Simulation summary

1. bare TiN(100) surface, reaction [C4H7O]* + Mo(cht)(CO)3 → [C4H7O]Mo(cht)(CO)2* + CO (Mo(cht)(CO)3 = tricarbonyl(cycloheptatriene)molybdenum) at a full inhibitor layer of butanal (bound by butanal → C4H7O* + ½ H2; 5.6 per nm²), less one molecule per cell,, cell footprint 1.78 nm², gas pressure set to 10 Pa: transition-state theory on rev-vdW-DF2//r2SCAN+rVV10 (remark: not checked against measurements; a spectator ligand has slipped on or left its metal; from a constrained structure, not a true saddle; with estimated vibrations) log10 γ (γ = reaction probability per collision) at 250 °C -23.3